one Sn atom on a free-standing pristine WSe$_{2}$ monolayer with the trigonal prismatic 1H structure by HSE06+rVV10 on r²SCAN+rVV10 geometries (remark: the same calculation in r2SCAN+rVV10 missed its lab check) => E$_{sheet}$ + E$_{free}$ atom − E$_{sheet}$+atom at the most stable site 0.98 eV, ΔE$_{TS}$ for atom permeation, referenced to the gas-phase atom 3.58 eV
molybdenum (Im$\bar{3}$m), palladium on the molybdenum sublattice at the γ$_{us}$ configuration for (110) slip by 1/2[1$\bar{1}$1] by r²SCAN (remark: not checked against measurements) => E$_{seg}$ at the site nearest the fault plane, negative for binding -0.933 eV, change in fault energy per 1% of sites, estimated for a dilute random solid solution -50.6 mJ/m²